Li2BiCo3O8 (space group No. 166) | hybrid DFT (HSE06) | highest vibration at Γ, without the longitudinal shift, in HSE06 664 cm⁻¹ | strength of the strongest infrared line in HSE06 1315 km/mol per formula unit | strength per volume of all the infrared lines in HSE06 47.43 km/mol per Å³ | share of the strongest infrared line in the strength of all, in HSE06 20 %
Cd3I2 (space group No. 12) | hybrid DFT (HSE06) | highest vibration at Γ, without the longitudinal shift, in HSE06 191 cm⁻¹ | scattering efficiency of the strongest Raman line above 50 cm⁻¹ in HSE06 8946.8 10⁻⁹ per cm and steradian | scattering efficiency of all the Raman lines above 50 cm⁻¹, longitudinal ones aside, in HSE06 16815.5 10⁻⁹ per cm and steradian | share of the strongest Raman line in the spectrum's area, in HSE06 53 % | frequency of the strongest Raman line in HSE06 69 cm⁻¹